Calculated properties

Bi2Sb2Se3Te3 (Cm) by HSE06@PBE -> computed widest gap near the Fermi level 0.269 eV, computed gap between filled and empty levels 0.269 eV
HfSn2GeO8 (Imm2) by DFT (PBE) -> bulk modulus 186 GPa
monoclinic Ga2B2N2SbAs (Pm) by DFT (PBEsol) -> density of states within about 0.4 eV of the Fermi level 0.074 states/eV per atom, energy of mixing from GaBNAs and GaBNSb in the Pmn21 structure 27.66 meV/atom
tetragonal TiNbCN (P4/mmm), neutral Nb-site vacancy (V_Nb), 32 atoms per supercell, pure elements as reference by DFT (PBEsol) -> defect formation energy 4.9 eV
KRb3Se2Br6Cl6 (R3m) by r2SCAN+rVV10 -> computed band gap 2.2 eV
monoclinic Al4AsP3 (Cm) by DFT (PBEsol) -> mean distance from As to its 4 nearest neighbours 2.432 Å, mean distance from P to its 4 nearest neighbours 2.378 Å
monoclinic WMoSe4 (Cm), two-dimensional crystal, layer count 1 by PBE+D3(BJ) -> cleavage energy 0.6 J/m²
tetragonal LuNi2B2C(100) slab (I4/mmm), 6.9 Å thin film by DFT (PBEsol) -> density of states within about 0.2 eV of the Fermi level 0.505 states/eV per atom